Calculated properties

r2SCAN meta-GGA run on a-InGaZnO4 (low density, 5.53 g/cc), Ga atom (neighbours O at 1.84, 1.89, 2.03 and 2.09 Å; H at 1.62 Å; nearest metal Zn at 2.80 Å; 1.62 Å from the defect) at interstitial H (charge -1; as H on metal; nearest metals Ga at 1.6 Å, Zn at 2.0 Å, Ga at 2.6 Å, Zn at 3.1 Å and In at 3.2 Å) (remark: not checked against measurements; a learned potential made the glass; usually not the lowest form at this charge; without the cell's charged background, about 0.2 eV higher per unit of positive charge; with the core hole its sign may differ) finished: Ga 1s binding energy shift without final-state effects, relative to the Ga average in the defect-free film = -0.16 eV, initial-state gallium 1s core-electron binding energy minus that of the same atom without the defect = -0.33 eV